Y2Sc3AlN6 (C2), neutral Al vacancy, 48-atom cell | r2SCAN | mean radial shift ⟨Δr⟩ of the defect's first neighbours (negative if inward): 0.246 angstrom | largest atomic shift in the host crystal: 0.294 angstrom
Ge3 Ir4 La2 Rh1 (P-4m2), neutral La-on-Ir antisite defect (site 3 of 3), 30-atom cell | r2SCAN | mean radial shift ⟨Δr⟩ of the defect's first neighbours (negative if inward): 0.348 angstrom | largest atomic shift in the host crystal: 0.596 angstrom
Mo4S7Te (Cm), neutral Mo vacancy (site 2 of 4), 24-atom cell | r²SCAN+D3(BJ) | mean radial shift ⟨Δr⟩ of the defect's first neighbours (negative if inward): 0.044 angstrom | largest atomic shift in the host crystal: 0.737 angstrom
Ba3 Ca1 O9 Sn2 (P-3m1), neutral vacancy on the O sublattice (next to 1 Ca and 1 Sn), 30-atom cell | r2SCAN | mean radial shift ⟨Δr⟩ of the defect's first neighbours (negative if inward): 0.111 angstrom | largest atomic shift in the host crystal: 0.353 angstrom
C3 N1 Ti4 (Pm-3m), neutral C-on-N antisite defect, 32-atom cell | r2SCAN | mean radial shift ⟨Δr⟩ of the defect's first neighbours (negative if inward): -0.003 angstrom | largest atomic shift in the host crystal: 0.006 angstrom
Ca3Mg2Au3 (P-31m), neutral Ca vacancy, 48-atom cell | r2SCAN | mean radial shift ⟨Δr⟩ of the defect's first neighbours (negative if inward): 0.005 angstrom | largest atomic shift in the host crystal: 0.182 angstrom
Ti2CuAl3 (R-3m), neutral Ti-on-Cu antisite, 48-atom cell | r2SCAN | mean radial shift ⟨Δr⟩ of the defect's first neighbours (negative if inward): 0.089 angstrom | largest atomic shift in the host crystal: 0.100 angstrom
MnRh3Ga2 (P-3m1), neutral Mn-on-Rh antisite (next to 6 Ga and 2 Mn), 36-atom cell | PBEsol | mean radial shift ⟨Δr⟩ of the defect's first neighbours (negative if inward): 0.044 angstrom | largest atomic shift in the host crystal: 0.058 angstrom
Sr2Ca3LaTe6 (C2/m), neutral Te vacancy (next to 3 Ca and 3 Sr), 36-atom cell | r2SCAN | mean radial shift ⟨Δr⟩ of the defect's first neighbours (negative if inward): -0.052 angstrom | largest atomic shift in the host crystal: 0.074 angstrom
N5 Ta3 W2 (Amm2), neutral vacancy on the Ta sublattice (site 3 of 3), 50-atom cell | r2SCAN | mean radial shift ⟨Δr⟩ of the defect's first neighbours (negative if inward): 0.086 angstrom | largest atomic shift in the host crystal: 0.107 angstrom
Al1 N2 Sc3 (P6<sub>3</sub>/mmc), neutral vacancy on the Al sublattice, 48-atom cell | r2SCAN | mean radial shift ⟨Δr⟩ of the defect's first neighbours (negative if inward): -0.003 angstrom | largest atomic shift in the host crystal: 0.159 angstrom
Cr1 Mn1 Rh6 (P-6m2), neutral Cr-on-Rh antisite defect (site 2 of 2), 24-atom cell | r2SCAN | mean radial shift ⟨Δr⟩ of the defect's first neighbours (negative if inward): -0.004 angstrom | largest atomic shift in the host crystal: 0.090 angstrom
Co2 Fe1 (R3m), neutral vacancy on the Co sublattice (6-fold site), 24-atom cell | PBEsol | mean radial shift ⟨Δr⟩ of the defect's first neighbours (negative if inward): -0.517 angstrom | largest atomic shift in the host crystal: 0.904 angstrom
As4 Ga4 In1 Sb1 (Cm), neutral In-on-As antisite defect (site 2 of 4), 30-atom cell | r2SCAN | mean radial shift ⟨Δr⟩ of the defect's first neighbours (negative if inward): 0.108 angstrom | largest atomic shift in the host crystal: 0.168 angstrom
Zr2TiNi4Sb4 (I-42m), neutral Zr vacancy, 33-atom cell | r2SCAN | mean radial shift ⟨Δr⟩ of the defect's first neighbours (negative if inward): 0.006 angstrom | largest atomic shift in the host crystal: 0.080 angstrom
Nb3 S6 Sn1 (P6<sub>3</sub>22), neutral S-on-Sn antisite defect, 40-atom cell | r2SCAN | mean radial shift ⟨Δr⟩ of the defect's first neighbours (negative if inward): 0.102 angstrom | largest atomic shift in the host crystal: 0.363 angstrom
B3 Ir1 (P6<sub>3</sub>/mmc), neutral vacancy on the Ir sublattice, 32-atom cell | r2SCAN | mean radial shift ⟨Δr⟩ of the defect's first neighbours (negative if inward): -0.034 angstrom | largest atomic shift in the host crystal: 0.069 angstrom
Cr4 Mo1 Nb1 (F-43m), neutral vacancy on the Cr sublattice, 24-atom cell | r2SCAN | mean radial shift ⟨Δr⟩ of the defect's first neighbours (negative if inward): -0.095 angstrom | largest atomic shift in the host crystal: 0.101 angstrom
Ba7 O1 Sb4 (C2/m), neutral vacancy on the Sb sublattice (8-fold site), 36-atom cell | r2SCAN | mean radial shift ⟨Δr⟩ of the defect's first neighbours (negative if inward): 0.062 angstrom | largest atomic shift in the host crystal: 0.286 angstrom
CaRuFeSi2 (I-4m2), neutral Ru vacancy, 25-atom cell | r2SCAN | mean radial shift ⟨Δr⟩ of the defect's first neighbours (negative if inward): -0.069 angstrom | largest atomic shift in the host crystal: 0.147 angstrom
Al3 Ni2 U1 (Cmmm), neutral vacancy on the Al sublattice (site 1 of 2), 36-atom cell | PBEsol | mean radial shift ⟨Δr⟩ of the defect's first neighbours (negative if inward): -0.133 angstrom | largest atomic shift in the host crystal: 0.316 angstrom
Ge3 P4 (P-43m), neutral vacancy on the P sublattice, 28-atom cell | r2SCAN | mean radial shift ⟨Δr⟩ of the defect's first neighbours (negative if inward): -0.189 angstrom | largest atomic shift in the host crystal: 0.191 angstrom
Mo1 V14 W1 (Cmmm), neutral W-on-vanadium antisite defect (site 2 of 6), 32-atom cell | r2SCAN | mean radial shift ⟨Δr⟩ of the defect's first neighbours (negative if inward): 0.019 angstrom | largest atomic shift in the host crystal: 0.041 angstrom
Al1 As3 Ga4 P2 (P1), neutral vacancy on the Ga sublattice (site 3 of 4), 30-atom cell | r2SCAN | mean radial shift ⟨Δr⟩ of the defect's first neighbours (negative if inward): -0.122 angstrom | largest atomic shift in the host crystal: 0.205 angstrom
Pb1 S2 Sn1 (P3m1), neutral vacancy on the Pb sublattice, 36-atom cell | rVV10 | mean radial shift ⟨Δr⟩ of the defect's first neighbours (negative if inward): 0.148 angstrom | largest atomic shift in the host crystal: 0.705 angstrom
In1 Pd8 Sn2 (Immm), neutral Pd-on-Sn antisite defect, 33-atom cell | r2SCAN | mean radial shift ⟨Δr⟩ of the defect's first neighbours (negative if inward): -0.006 angstrom | largest atomic shift in the host crystal: 0.045 angstrom
Na1 P1 Zn1 (P6<sub>3</sub>/mmc), neutral Zn-on-Na antisite defect, 24-atom cell | r2SCAN | mean radial shift ⟨Δr⟩ of the defect's first neighbours (negative if inward): -0.032 angstrom | largest atomic shift in the host crystal: 0.118 angstrom
Ni2Cu4Al9 (P-3m1), neutral Cu vacancy (next to 8 Al and 3 Cu), 45-atom cell | r2SCAN | mean radial shift ⟨Δr⟩ of the defect's first neighbours (negative if inward): -0.055 angstrom | largest atomic shift in the host crystal: 0.146 angstrom
Cr1 Pt6 Sb1 (P4/mmm), neutral vacancy on the Sb sublattice, 32-atom cell | PBEsol | mean radial shift ⟨Δr⟩ of the defect's first neighbours (negative if inward): -0.062 angstrom | largest atomic shift in the host crystal: 0.105 angstrom
Co3 Cu1 Nb2 (R-3m), neutral vacancy on the Nb sublattice, 24-atom cell | r2SCAN | mean radial shift ⟨Δr⟩ of the defect's first neighbours (negative if inward): -0.050 angstrom | largest atomic shift in the host crystal: 0.265 angstrom
L12-ordered AgCu<sub>3</sub>, neutral vacancy on the Ag sublattice, 32-atom cell | r2SCAN | mean radial shift ⟨Δr⟩ of the defect's first neighbours (negative if inward): -0.078 angstrom | largest atomic shift in the host crystal: 0.078 angstrom
Nb4 S2 Se2 Ta1 (C2/m), neutral vacancy on the Se sublattice, 27-atom cell | r2SCAN | mean radial shift ⟨Δr⟩ of the defect's first neighbours (negative if inward): 0.010 angstrom | largest atomic shift in the host crystal: 0.097 angstrom